Computed values

## NaAgHgSiSeTe₃ (P1)
hybrid DFT (HSE06) results
remark: doubtful: the cell and its end members may not have kept one structure
formation energy referenced to the Cm phases of Ag₂HgSiSeTe₃ and Na₂HgSiSeTe₃: 10.26 meV per atom